Computed values

compound, symmetry, functional, result
Ag2HgGeTeS3, "Cm, #8", "r²SCAN+rVV10, harmonic", "r2SCAN minimum phonon frequency ω_min over cell-doubling modes (< 0 if imaginary) 18 1/cm; frequency of the top phonon branch at Γ at the r2SCAN level, ignoring LO-TO splitting 377 1/cm; lowest optical phonon frequency ω_opt(Γ) in r2SCAN (< 0 if imaginary) 15 1/cm; ⟨ωph⟩ (r2SCAN) 155 1/cm; DFT-r2SCAN zero point energy 28.8 meV atom⁻¹; upper bound over lower bound of the lowest forbidden phonon frequency range (DFT-r2SCAN, 1 if there is none) 1.08"
Ba4Pt2Br, R-3m, "r²SCAN+rVV10, harmonic", "r2SCAN minimum phonon frequency ω_min over cell-doubling modes (< 0 if imaginary) 8 1/cm; frequency of the top phonon branch at Γ at the r2SCAN level, ignoring LO-TO splitting 118 1/cm; lowest optical phonon frequency ω_opt(Γ) in r2SCAN (< 0 if imaginary) 20 1/cm; ⟨ωph⟩ (r2SCAN) 74 1/cm; DFT-r2SCAN zero point energy 13.8 meV atom⁻¹; upper bound over lower bound of the lowest forbidden phonon frequency range (DFT-r2SCAN, 1 if there is none) 1"
CuAu-type In0.5Ga0.5As, -, "r²SCAN+rVV10, harmonic", "r2SCAN minimum phonon frequency ω_min over cell-doubling modes (< 0 if imaginary) 45 1/cm; frequency of the top phonon branch at Γ at the r2SCAN level, ignoring LO-TO splitting 247 1/cm; lowest optical phonon frequency ω_opt(Γ) in r2SCAN (< 0 if imaginary) 63 1/cm; ⟨ωph⟩ (r2SCAN) 163 1/cm; DFT-r2SCAN zero point energy 30.3 meV atom⁻¹; upper-to-lower edge frequency ratio of the lowest phonon band gap from dispersion-corrected r2SCAN (1 if no gap) 1"
Bi4(P2Se6)3, P-1, "r²SCAN+rVV10, harmonic", "r2SCAN minimum phonon frequency ω_min over cell-doubling modes (< 0 if imaginary) 12 1/cm; frequency of the top phonon branch at Γ at the r2SCAN level, ignoring LO-TO splitting 480 1/cm; lowest optical phonon frequency ω_opt(Γ) in r2SCAN (< 0 if imaginary) 21 1/cm; ⟨ωph⟩ (r2SCAN) 174 1/cm; DFT-r2SCAN zero point energy 32.3 meV atom⁻¹; upper-to-lower edge frequency ratio of the lowest phonon band gap from dispersion-corrected r2SCAN (1 if no gap) 1.151"
PbPtTe, "P2_13, #198", "r²SCAN+rVV10, harmonic", "r2SCAN minimum phonon frequency ω_min over cell-doubling modes (< 0 if imaginary) 42 1/cm; frequency of the top phonon branch at Γ at the r2SCAN level, ignoring LO-TO splitting 166 1/cm; lowest optical phonon frequency ω_opt(Γ) in r2SCAN (< 0 if imaginary) 58 1/cm; ⟨ωph⟩ (r2SCAN) 111 1/cm; DFT-r2SCAN zero point energy 20.7 meV atom⁻¹; upper bound over lower bound of the lowest forbidden phonon frequency range (DFT-r2SCAN, 1 if there is none) 1.09"
Cs2PtTe2, Immm, "r²SCAN+rVV10, harmonic", "r2SCAN minimum phonon frequency ω_min over cell-doubling modes (< 0 if imaginary) -11 1/cm; frequency of the top phonon branch at Γ at the r2SCAN level, ignoring LO-TO splitting 180 1/cm; lowest optical phonon frequency ω_opt(Γ) in r2SCAN (< 0 if imaginary) 33 1/cm; r²SCAN maximum phonon frequency ω_max 184 1/cm; phonon ω_min (r2SCAN, negative if imaginary, else 0) -11 1/cm"
ordered Mg0.2Cd0.8Te, "I-4m2, #119", "r²SCAN+rVV10, harmonic", "r2SCAN minimum phonon frequency ω_min over cell-doubling modes (< 0 if imaginary) 17 1/cm; frequency of the top phonon branch at Γ at the r2SCAN level, ignoring LO-TO splitting 271 1/cm; lowest optical phonon frequency ω_opt(Γ) in r2SCAN (< 0 if imaginary) 29 1/cm; r²SCAN maximum phonon frequency ω_max 281 1/cm"
BaMgTe2, Pnma, "r²SCAN+rVV10, harmonic", "r2SCAN minimum phonon frequency ω_min over cell-doubling modes (< 0 if imaginary) 20 1/cm; frequency of the top phonon branch at Γ at the r2SCAN level, ignoring LO-TO splitting 282 1/cm; lowest optical phonon frequency ω_opt(Γ) in r2SCAN (< 0 if imaginary) 33 1/cm; ⟨ωph⟩ (r2SCAN) 109 1/cm; DFT-r2SCAN zero point energy 20.3 meV atom⁻¹; upper bound over lower bound of the lowest forbidden phonon frequency range (DFT-r2SCAN, 1 if there is none) 1.23"